{"formula": "K3Nb3O6(BO3)2", "sg": "P31m", "xc": "HSE06", "calculated band gap [eV]": 3.92}
{"formula": "Rb₂LiVO₄", "sg": "Cmc2₁", "xc": "HSE06", "calculated least direct gap [eV]": 5.69}
{"formula": "KAgO", "sg": "I4/mmm", "xc": "r2SCAN+rVV10", "density [g/cm³]": 4.21, "energy above competing phases [meV/atom]": -26, "cohesive energy [eV/atom]": 3.20, "experimental value": "KAgO (tetragonal, I-4): density 4.01 g/cm³ (directly measured density)"}
{"formula": "HgCdSiTe₄", "sg": "P4̄2₁m", "xc": "r2SCAN+rVV10", "density [g/cm³]": 5.99, "cohesive energy [eV/atom]": 2.64}